DFT results

When CaLaPt2 (Amm2) is calculated with r2SCAN, with faces that a learned potential relaxed and DFT didn't, the formation energy of a 5 nm particle, from slabs that a learned potential relaxed and DFT didn't is -0.934 eV per atom. We ran r2SCAN, with faces that a learned potential relaxed and DFT didn't on MgZrBi (P4/nmm) and found that its formation energy of a 5 nm particle, from slabs that a learned potential relaxed and DFT didn't is -0.244 eV per atom. When Eu3InO (Pm-3m) is calculated with r2SCAN, with faces that a learned potential relaxed and DFT didn't, the formation energy of a 5 nm particle, from slabs that a learned potential relaxed and DFT didn't is -1.370 eV per atom. When Sc2InS (P6_3/mmc) (face: (0 0 1)) is calculated with r2SCAN+rVV10, with faces that a learned potential relaxed and DFT didn't, the formation energy of a 5 nm particle, from slabs that a learned potential relaxed and DFT didn't is -1.140 eV per atom. When La2Mn3FeSi4 (P-4m2) is calculated with r2SCAN, with faces that a learned potential relaxed and DFT didn't, the formation energy of a 5 nm particle, from slabs that a learned potential relaxed and DFT didn't is -0.355 eV per atom. We ran r2SCAN, with faces that a learned potential relaxed and DFT didn't on CaB2O4 (Pbcn) and found that its formation energy of a 5 nm particle, from slabs that a learned potential relaxed and DFT didn't is -2.840 eV per atom. We ran r2SCAN, with faces that a learned potential relaxed and DFT didn't on Zr3CoAs2 (Pnma) and found that its formation energy of a 5 nm particle, from slabs that a learned potential relaxed and DFT didn't is -0.716 eV per atom. When ThCr2Si2-type ScCo2Si2 is calculated with r2SCAN, with faces that a learned potential relaxed and DFT didn't, the formation energy of a 5 nm particle, from slabs that a learned potential relaxed and DFT didn't is -0.474 eV per atom. When NiC8O2N6H12S2 (P2_1/c) is calculated with r2SCAN+rVV10, with faces that a learned potential relaxed and DFT didn't, the formation energy of a 5 nm particle, from slabs that a learned potential relaxed and DFT didn't is -0.069 eV per atom. When melilite-type Ca2MgSi2O7 is calculated with r2SCAN, with faces that a learned potential relaxed and DFT didn't, the formation energy of a 5 nm particle, from slabs that a learned potential relaxed and DFT didn't is -3.095 eV per atom. When 2H delafossite CuCrO2 is calculated with r2SCAN+U, with faces that a learned potential relaxed and DFT didn't, the formation energy of a 5 nm particle, from slabs that a learned potential relaxed and DFT didn't is -1.615 eV per atom. We ran r2SCAN+rVV10, with faces that a learned potential relaxed and DFT didn't on K2HgTe2 (Ibam) and found that its formation energy of a 5 nm particle, from slabs that a learned potential relaxed and DFT didn't is -0.809 eV per atom.